Calculated properties

Q: What does DFT (r2SCAN) give for orthorhombic lanthanum indium nitride (La$_{2}$InN) in Cmcm, orthorhombic?
A: The energy of formation is -1.07 eV/atom.

Task: estimate the r2SCAN+U result for rhombohedral gallium chromium fluoride (GaCrF$_{6}$) in R$\bar{3}$, rhombohedral.
Answer: mean Bader basin volume (Ga) 6.4 Å³, mean Bader basin volume (Cr) 7.5 Å³ and mean Bader basin volume (F) 13.2 Å³

Task: estimate the DFT (r2SCAN) result for monoclinic zirconium nickel silicide (Zr$_{4}$NiSi$_{4}$) in C2/m, monoclinic.
Answer: plasma frequency 3.15 eV, rms Fermi velocity 3.30 ×10⁵ m/s, resistivity times mean free path 18.0 ×10⁻¹⁶ Ω m², lowest plasma frequency 2.72 eV, highest plasma frequency 3.72 eV and resistivity times mean free path along best axis 12.9 ×10⁻¹⁶ Ω m²

Task: estimate the DFT (r2SCAN) result for the 121Sb Mössbauer spectrum of La10Sn3Sb3 in P-62m.
Answer: isomer shift against InSb (Sb) 1.19 mm/s, quadrupole coupling (Sb) -2.93 mm/s, field gradient Vzz (Sb) 6.67 ×10²¹ V/m² and field gradient's asymmetry (Sb) 0.37

Q: What does DFT (r2SCAN) give for tetragonal Hf$_{2}$MoZn intermetallic in P4/mmm, tetragonal?
A: The interband ε2 (0.5 eV) is 72, the interband ε2 (0.75 eV) is 39, the interband ε2 (1 eV) is 23, the interband ε2 (1.25 eV) is 21, the interband ε2 (1.5 eV) is 19 and the interband ε2 (2 eV) is 17.

Q: What does DFT (r2SCAN) give for orthorhombic lithium thioantimonate(III) in Pna2$_{1}$, orthorhombic?
A: The bulk modulus is 29 GPa.

Task: estimate the DFT (r2SCAN) result for monoclinic Ba$_{2}$Mg$_{3}$Ga$_{2}$ intermetallic in C2/m, monoclinic.
Answer: bulk modulus 29 GPa

Task: estimate the r2SCAN+rVV10 result for Rb2SnSe2S in P-1.
Answer: electron mass (at 19° from [01−1]) 0.37 m_e, electron mass (at 24° from [1−1−1]) 0.46 m_e and electron mass (at 10° from [101]) 0.56 m_e

Q: What does r2SCAN shifted to the HSE06 gap give for FrPbF3 in R3c?
A: The refractive index at long wavelengths is 1.72, the electronic permittivity is 2.97, the refractive index at 589 nm is 1.76, the birefringence at long wavelengths is 0.004, the birefringence at 589 nm is 0.003 and the Abbe number is 30.

Task: estimate the DFT (r2SCAN) result for orthorhombic Ba$_{3}$AlO$_{4}$F in Pnma, orthorhombic.
Answer: elastic constant (C44) 44.1 GPa, elastic constant (C55) 38.5 GPa and elastic constant (C66) 37.2 GPa

Task: estimate the r2SCAN+rVV10 result for Ba4Ag4Si2Te9 in Pbam.
Answer: mean electron mass 0.39 m_e

Q: What does r2SCAN+rVV10 give for tetragonal molybdenum antimonide (MoSb) in P4/nmm, tetragonal?
A: The colour CIELAB (L*) is 79, the colour CIELAB (a*) is 3, the colour CIELAB (b*) is 1 and the colour CIELAB (C*) is 3.